{"compound": "bare, unpassivated (001) surface of the C54 polymorph of TiSi2", "system": "surface Ti atom (bonded to 7 Si, and to N of the adsorbate; 0.2 Å above the adsorbate-free surface's top heavy atom) beside intact adsorbed SiMe3(NMe2), surface concentration Γ = 0.64 nm⁻²", "method": "RPBE ΔSCF on r2SCAN+rVV10 geometries", "remark": "its lab check passed, but had no case like this; the thin slab distorts; the surface is metastable, as it has a lower form; its calibration, in a metal, may not carry over; a bond of the surface opens", "Ti 2p3/2 XPS peak position on a Fermi-referenced binding-energy scale calibrated with one measured line [eV]": 454.11}
{"compound": "a-SiO2 between two TiN(001) contacts (1.7 extra O/nm²)", "system": "Ti atom (bonded to 5 N at 1.98 to 2.17 Å; in the electrode's outer plane) in a stack", "method": "LAK ΔSCF on r2SCAN geometries", "remark": "atoms' shifts narrowly missed their lab check; one small model of the interface", "Fermi-level-referenced Ti 2p3/2 binding energy (calibrated with one measured line) [eV]": 455.19, "ΔEB(Ti 2p) relative to the mean line inside the electrode [eV]": 0.22}
{"compound": "metal-insulator-metal stack of amorphous HfO2 and amorphous SiO2 with TiN(001) electrodes (oxygen excess of 1.7 nm⁻²)", "system": "Ti atom (bonded to 5 N at 2.00 to 2.14 Å and 1 H at 2.22 Å; bonded to the added H; in the electrode's outer plane against the amorphous HfO2) at H on O's site (2.1 Å into the amorphous HfO2 from the electrode's outer plane) in a stack", "method": "r2SCAN ΔSCF", "remark": "atoms' shifts narrowly missed their lab check; one small model of the interface", "Fermi-level-referenced Ti 2p3/2 binding energy (calibrated with one measured line) [eV]": 455.18, "Ti 2p CLS vs. the average BE in the defect-free electrode interior [eV]": 0.05}
{"compound": "m-HfO2(010) with TiN(001) top and bottom electrodes", "system": "Ti atom (bonded to 6 N at 1.90 to 2.33 Å; bonded to the added N; in the electrode's outer plane) at N on O's site (2.1 Å into the monoclinic HfO2(010) from the electrode's outer plane) in a stack", "method": "r2SCAN ΔSCF", "remark": "atoms' shifts narrowly missed their lab check; one small model of the interface; the stack has a lower, rebuilt form; includes a wider rearrangement of the stack; atoms move off their sites", "Fermi-level-referenced Ti 2p3/2 binding energy (calibrated with one measured line) [eV]": 455.62, "Ti 2p CLS vs. the average BE in the defect-free electrode interior [eV]": 0.53}
{"compound": "OH-terminated amorphous Al2O3 (7.2 OH nm⁻²)", "system": "Ti atom (bonded to 4 Br, and to 2 O of the surface) of intact adsorbed TiBr4, surface concentration Γ = 0.90 nm⁻²", "method": "PBEsol ΔSCF on r2SCAN+rVV10 geometries", "remark": "its lab check passed, but had no case like this; one small patch, and a learned potential made the glass; the surface is metastable, as it has a lower form; partly dissociated, with a bond stretched by over 18%; its calibration, in a metal, may not carry over; a bond of the surface opens; less sure, as electrons probably drifted into a level that the hole pulls down; less sure for a transition metal in a compound", "Ti 2p3/2 XPS peak position on a binding-energy scale zeroed at the adsorbate-free surface's vacuum level and calibrated with one measured line [eV]": 462.19}
{"compound": "clean anatase TiO2(101)", "system": "surface Ti atom (bonded to 5 O, and to Cl of the adsorbate; 0.7 Å below the adsorbate-free surface's top heavy atom; one of 3 alike) beside the adsorbed product of the step HfCl4 → HfCl3* + Cl*, surface concentration Γ = 0.86 nm⁻²", "method": "PBEsol ΔSCF on r2SCAN+rVV10 geometries", "remark": "its lab check passed, but had no case like this; its calibration, in a metal, may not carry over; the product may have lower forms; less sure, as electrons probably drifted into a level that the hole pulls down; less sure for a transition metal in a compound", "Ti 2p3/2 XPS peak position on a binding-energy scale zeroed at the adsorbate-free surface's vacuum level and calibrated with one measured line [eV]": 463.02}
{"compound": "TiN(111) covered by 2/3 ML O + 1/3 ML OH, both on the N sites that continue the bulk lattice", "system": "surface Ti atom (bonded to 3 O, and to 2 O of the adsorbate; 0.6 Å above the adsorbate-free surface's top heavy atom) beside reacted O2 (turned into HO2 (with H from the slab, on Ti)), surface concentration Γ = 1.08 nm⁻²", "method": "PBEsol ΔSCF on r2SCAN+rVV10 geometries", "remark": "its lab check passed, but had no case like this; an idealized termination; its calibration, in a metal, may not carry over; other products may be lower", "Ti 2p3/2 XPS peak position on a Fermi-referenced binding-energy scale calibrated with one measured line [eV]": 455.81}
{"compound": "bare W(110)", "system": "Ti atom (in C8H23N4Ti; bonded to H and 4 N) of reacted Ti(NMe2)4 (split into C8H23N4Ti (on W) and H (on W)), coverage 0.88 per nm²", "method": "r2SCAN ΔSCF on r2SCAN+rVV10 geometries", "remark": "its lab check passed, but had no case like this; its calibration, in a metal, may not carry over; other products may be lower; less sure for a transition metal in a compound", "Ti 2p3/2 XPS peak position on a Fermi-referenced binding-energy scale calibrated with one measured line [eV]": 454.89}
{"compound": "monoclinic ZrO2(010) between TiN(001) electrodes with 5.5 more O per nm²", "system": "Ti atom (bonded to 3 O at 1.78 to 2.32 Å and 2 N at 1.94 to 2.05 Å; 1.7 Å from the defect's centre; 0.8 Å outside the electrode's outer plane) at a Ti vacancy (in the electrode's outer plane) in a stack", "method": "r2SCAN ΔSCF", "remark": "atoms' shifts narrowly missed their lab check; one small model of the interface; includes a wider rearrangement of the stack; atoms move off their sites", "Fermi-level-referenced Ti 2p3/2 binding energy (calibrated with one measured line) [eV]": 456.39, "Ti 2p CLS vs. the average BE in the defect-free electrode interior [eV]": 1.35}
{"compound": "NiAl(110) (clean surface)", "system": "Ti atom (bonded to 4 Cl, and to Ni of the surface) of intact adsorbed TiCl4, surface concentration Γ = 1.08 nm⁻²", "method": "RPBE ΔSCF on r2SCAN+rVV10 geometries", "remark": "its lab check passed, but had no case like this; its calibration, in a metal, may not carry over; less sure for a transition metal in a compound", "Ti 2p3/2 XPS peak position on a Fermi-referenced binding-energy scale calibrated with one measured line [eV]": 455.01}
{"compound": "orthorhombic-phase Hf0.5Zr0.5O2 with TiN(111) top and bottom electrodes", "system": "Ti atom (bonded to 3 N at 2.05 to 2.14 Å, 1 O at 2.19 Å and 1 Hf at 3.46 Å; in the electrode's outer plane that the polarization points away from) in a stack", "method": "LAK ΔSCF on r2SCAN geometries", "remark": "atoms' shifts narrowly missed their lab check; one small model of the interface; the stack's own moments are left out", "Fermi-level-referenced Ti 2p3/2 binding energy (calibrated with one measured line) [eV]": 454.58, "ΔEB(Ti 2p) relative to the mean line inside the electrode [eV]": -0.40}
{"compound": "(2×2)-O/Ru(0001) (0.25 ML, hcp hollow)", "system": "Ti atom (bonded to 4 Cl, and to O and Ru of the surface) of intact adsorbed TiCl4, surface concentration Γ = 0.99 nm⁻²", "method": "RPBE ΔSCF on r2SCAN+rVV10 geometries", "remark": "its lab check passed, but had no case like this; partly dissociated, with a bond stretched by over 18%; its calibration, in a metal, may not carry over; at best metastable, as a reacted form is lower; a bond of the surface opens; less sure for a transition metal in a compound", "Ti 2p3/2 XPS peak position on a Fermi-referenced binding-energy scale calibrated with one measured line [eV]": 455.34}